First-principles data

At the RPBE//rev-vdW-DF2 level, SiH₃SiHSiH₃ adsorbed on the Si-terminated C54-TiSi₂(111) surface precovered with 8.8 Si atoms/nm² (A = 1.36 nm²) (remark: the same calculation in rev-vdW-DF2 missed its lab check on clean surfaces) shows an energy of formation from SiH₄(g) and H₂(g) of 0.03 eV and a ΔE_ads relative to the clean surface (positive = weaker adsorption) of -0.23 eV.
At the r2SCAN+rVV10//rev-vdW-DF2 level, Al(CH3CH(CH2)CH3)(MeCp) adsorbed on Al/Sc-terminated Al3Sc(111) (remark: the same calculation in rev-vdW-DF2 missed its lab check; some starts fell apart, so it may be short-lived) shows a reaction energy of formation from solid aluminum, gaseous CH₄ and gaseous H₂ of 8.71 eV.
At the optB88-vdW//rev-vdW-DF2 level, cyclo[CH(SiCl₂)CHCHCHCH]/PtSi(011), Si-terminated (axes b < a < c) (remark: the same calculation in rev-vdW-DF2 missed its lab check) shows an E_form using HCl, SiH₄, CH₄ and H₂ gases as references of 1.75 eV.
According to r2SCAN, F at an interstitial site in amorphous InGaZnO₄ formed by cooling at 270 K/ps (site occupied as fluoride at defect charge -1, F lying 2.05 and 2.07 Å from two Ga cations and 2.12 Å from one Zn, electron chemical potential at the CBM, ½F₂ reference state) (remark: a learned potential made the glass; not checked against measurements; one site in one model; includes a lasting rearrangement of the glass) has a defect formation energy, q = -1 of -3.24 eV.